Simulation summary

Compound, Space group, System, Theory, Remark, Result
Al₂HfO₆Sr, R32, -, LDA, -, mean atomic volume 10 Å3/atom
PtS₄Sn, P3̄m1, (0001) plane strained biaxially by +1.5%, PBE0, -, theoretical band gap Eg 1.8 eV
C₄DyLaRu₆, P6/mmm, +3.6% biaxial (112̄0) strain at constant perpendicular cell length, PBE, doubtful, E_strained − E_unstrained 61.95 meV/atom
NaSn₃, Pm3̄m, uniaxial [001] strain of +2.4%, PW91, -, theoretical band gap Eg 0.0 eV
AgNiSn₂, P3̄m1, -, PBE, -, density of states N(E) averaged over approximately EF ± 0.2 eV 0.442 states/eV per atom; average Fermi velocity 7.545 10⁵ m/s
AgAuTe₄, P2/c, -, PBE+rVV10L, doubtful: it includes the strain energy of another functional's geometry, formation energy per atom 0.0 eV/atom
Al₂CoCu, P4/mmm, uniaxial [100] strain of -1.5%, AM05, -, density of states N(E) averaged over approximately EF ± 0.2 eV 0.524 states/eV per atom; average Fermi velocity 4.352 10⁵ m/s; largest on-site spin moment 0.001 Bohr magnetons
spinel iron(II) chromite, -, -, AM05, -, largest on-site spin moment 3.322 Bohr magnetons